{"compound": "C₆Si₄TaTi", "space_group": "P3m1", "system": "neutral V(C) (site 6 of 6), 48 atoms per supercell", "method": "DFT (PBEsol)", "density of states within about 0.4 eV of the Fermi energy [states/eV per atom]": 0.183}
{"compound": "AlC₂Nb₂W", "space_group": "P6₃mc", "system": "In(Al), on 1 of 8 sublattice sites", "method": "r²SCAN+rVV10", "density of states within about 0.4 eV of the Fermi energy [states/eV per atom]": 0.377}
{"compound": "GeSb₄Zn₃", "space_group": "I4̄2m", "system": "neutral Znᵢ, 32 atoms per supercell", "method": "DFT (PBEsol)", "density of states within about 0.4 eV of the Fermi energy [states/eV per atom]": 0.372}
{"compound": "CoHf₆P₂", "space_group": "P31m", "system": "Ti(Hf) (11-fold site), on 1 of 36 sublattice sites", "method": "BEEF-vdW", "density of states within about 0.4 eV of the Fermi energy [states/eV per atom]": 0.724}
{"compound": "KNi₂Se₂", "space_group": "I4/mmm", "method": "DFT (PBEsol)", "density of states within about 0.4 eV of the Fermi energy [states/eV per atom]": 1.087}
{"compound": "Co₂FeNi₄Pd", "space_group": "P4̄m2", "system": "neutral Fe(Ni) (next to 4 Co, 4 Ni and 4 Pd), 32 atoms per supercell", "method": "r2SCAN meta-GGA", "density of states within about 0.4 eV of the Fermi energy [states/eV per atom]": 0.753, "spin polarization near EF [%]": -64.07, "cell spin magnetic moment [Bohr magnetons]": 41.64, "maximum atom-resolved spin moment [Bohr magnetons]": 3.205}
{"compound": "Ti3N", "space_group": "P6322", "system": "neutral Ti vacancy, 24-atom cell", "method": "HSE06 hybrid DFT", "density of states within about 0.4 eV of the Fermi energy [states/eV per atom]": 0.482}
{"compound": "Ag₂In", "space_group": "P6̄2m", "method": "DFT (PBEsol)", "remark": "doubtful: the k-mesh, or the interpolation on it, may be too coarse", "density of states within about 0.4 eV of the Fermi energy [states/eV per atom]": 0.272}
{"compound": "AuBi₂Pd₃Sb₆", "space_group": "R3̄", "system": "neutral Bi(Au), 48 atoms per supercell", "method": "optB88-vdW", "density of states within about 0.4 eV of the Fermi energy [states/eV per atom]": 0.417}
{"compound": "Ti4Co7Ge6", "space_group": "Im-3m", "system": "W substituting for Ti, 1 in 8", "method": "DFT (PBEsol)", "density of states within about 0.4 eV of the Fermi energy [states/eV per atom]": 0.829, "spin polarization near EF [%]": 3.22, "cell spin magnetic moment [Bohr magnetons]": 1.692, "maximum atom-resolved spin moment [Bohr magnetons]": 0.356}
{"compound": "Mo₁₃Nb₃", "space_group": "Pm3̄m", "system": "Re(Mo) (site 3 of 4), on 1 of 26 sublattice sites", "method": "r²SCAN+SOC", "density of states within about 0.4 eV of the Fermi energy [states/eV per atom]": 0.470}
{"compound": "BaMgO₆SrTa", "space_group": "F4̄3m", "system": "neutral V(O), 40 atoms per supercell", "method": "TM", "density of states within about 0.4 eV of the Fermi energy [states/eV per atom]": 0.539}
{"compound": "Ta3GaN", "space_group": "Cmcm", "method": "r2SCAN meta-GGA", "density of states within about 0.4 eV of the Fermi energy [states/eV per atom]": 0.384, "polycrystalline shear modulus in the Voigt-Reuss-Hill approximation [GPa]": 107.3, "VRH Young's modulus [GPa]": 281.2, "Poisson's ratio (Voigt–Reuss–Hill average)": 0.310, "polycrystalline longitudinal elastic wave velocity vl [km/s]": 5.168, "vt (polycrystal) [km/s]": 2.712}
{"compound": "CSi₅Sn₆", "space_group": "Cm", "system": "Co(Si) (site 5 of 5), on 1 of 15 sublattice sites", "method": "HSE06 hybrid DFT", "density of states within about 0.4 eV of the Fermi energy [states/eV per atom]": 0.074}
{"compound": "rock-salt NTi", "space_group": "Fm3̄m", "system": "Na(Ti), on 1 of 27 sublattice sites", "method": "HSE06 hybrid DFT", "density of states within about 0.4 eV of the Fermi energy [states/eV per atom]": 0.279}
{"compound": "Pt2NiSi4", "space_group": "R-3m", "method": "BEEF-vdW", "density of states within about 0.4 eV of the Fermi energy [states/eV per atom]": 0.372}
{"compound": "CN₃Ta₄", "space_group": "P6̄m2", "system": "As(N) (site 1 of 2), on 1 of 12 sublattice sites", "method": "HISS", "density of states within about 0.4 eV of the Fermi energy [states/eV per atom]": 0.273}
{"compound": "Ca3TaO6", "space_group": "R-3", "system": "neutral O vacancy (site 2 of 2), 40-atom cell", "method": "DFT (PBEsol)", "density of states within about 0.4 eV of the Fermi energy [states/eV per atom]": 0.736}
{"compound": "O₆PbRu₂Ti", "space_group": "R3", "system": "Sn(Pb), on 1 of 4 sublattice sites", "method": "DFT (PBEsol)", "density of states within about 0.4 eV of the Fermi energy [states/eV per atom]": 0.572, "spin polarization near EF [%]": -27.12, "cell spin magnetic moment [Bohr magnetons]": 5.588, "maximum atom-resolved spin moment [Bohr magnetons]": 0.585}
{"compound": "N₂TaY", "space_group": "Pnma", "system": "Bi(Y), on 1 of 8 sublattice sites", "method": "r2SCAN meta-GGA", "density of states within about 0.4 eV of the Fermi energy [states/eV per atom]": 0.200}
{"compound": "AuPd", "space_group": "C2/m", "system": "neutral Oᵢ, 36 atoms per supercell", "method": "DFT (PBEsol)", "density of states within about 0.4 eV of the Fermi energy [states/eV per atom]": 0.808}
{"compound": "rock-salt NbC", "space_group": "Fm-3m", "system": "Sc substituting for Nb, 1 in 16", "method": "DFT-LDA", "density of states within about 0.4 eV of the Fermi energy [states/eV per atom]": 0.365}
{"compound": "CaCu₂Zn₃", "space_group": "P6/mmm", "system": "neutral Zn(Cu), 36 atoms per supercell", "method": "TASK", "density of states within about 0.4 eV of the Fermi energy [states/eV per atom]": 0.391}
{"compound": "Ag₂CrPd₉", "space_group": "P4/mmm", "system": "Cd(Pd) (site 1 of 4), on 1 of 18 sublattice sites", "method": "GAM", "remark": "not the ground state", "density of states within about 0.4 eV of the Fermi energy [states/eV per atom]": 0.995, "spin polarization near EF [%]": 24.36, "maximum atom-resolved spin moment [Bohr magnetons]": 3.322}